At the LDA level, tungsten substituting for hafnium in tetragonal HfRuGa₅ [P4/mmm, No. 123] (1-in-4 replacement) shows a near-Fermi-level density of states (DOS, window half-width ≈ 0.4 eV) of 0.384 states/eV per atom. According to HSE06, a film, in (101) orientation, of CuInSn (film thickness ~11 Å, {111}-oriented with respect to the parent cubic axes, Pd in place of the outermost In) (remark: doubtful) has a near-Fermi-level density of states (DOS, window half-width ≈ 0.2 eV) of 0.326 states/eV per atom. According to HSE06, a neutral vacant nitrogen site (next to 2 In and 4 Sc) in monoclinic Sc₃In₂AlN₆ [P2/m, No. 10] (relative to the pure elements, supercell of 24 atoms) (remark: doubtful: it includes the strain energy of another functional's geometry) has a defect formation energy of 2.92 eV. According to PBEsol, Bi substituting for Ta in Ta2O5 [Cmmm] (12.5% Bi) has a calculated largest eigenvalue gap in the neighborhood of the Fermi level of 1.108 eV and a calculated E_LUMO − E_HOMO of 1.108 eV. In experiments on undoped Ta2O5 (phase not stated), the band gap is 4.2 eV (300 K). At the PBEsol level, the neutral barium self-interstitial in tetragonal Ba₂MgAu₃Zn₄ [P-4m2, No. 115] (calculated in a cell of 30 atoms) shows a near-Fermi-level density of states (DOS, window half-width ≈ 0.4 eV) of 0.523 states/eV per atom. At the rMS-RPBEl level, a neutral arsenic-on-phosphorus antisite in rhombohedral ordered AlP₀.₅As₀.₅ [R-3m, No. 166] (calculated in a cell of 32 atoms) shows a near-Fermi-level density of states (DOS, window half-width ≈ 0.4 eV) of 0.301 states/eV per atom. According to vdW-DF, rhenium substituting for tin in stannite-type Cu₂ZnSnSe₄ (1-in-5 replacement) (remark: doubtful: the moment doesn't fit the electron count, so bands are partly filled on this k-mesh) has a total spin moment m_s of the cell of 1.22 Bohr magnetons and a largest local magnetic moment (spin contribution) of 0.732 Bohr magnetons. According to rVV10, iridium substituting for selenium (site 2 of 2) in beta-SeO₂ (1-in-8 replacement) has a substitution energy of 1.98 eV. At the HSE06 level, the (100) surface of MgSnFeF6 [C2] (10.5 Å film) shows a net spin moment of 0.44 Bohr magnetons per atom. At the PBEsol+D3(BJ) level, trigonal ordered AlAs₀.₂₅Sb₀.₇₅ [P3m1, No. 156] shows a calculated direct gap E_g,dir of 0.291 eV. At the N12-SX level, orthorhombic In₂Ga₂P₃As [Amm2, No. 38] shows a calculated largest eigenvalue gap in the neighborhood of the Fermi level of 1.592 eV and a calculated E_LUMO − E_HOMO of 1.592 eV. At the r²SCAN+SOC level, silver substituting for gold in hexagonal Au₂ZnGa₂ [P6₃/mmc, No. 194] (1-in-12 replacement) shows a substitution energy of 0.85 eV.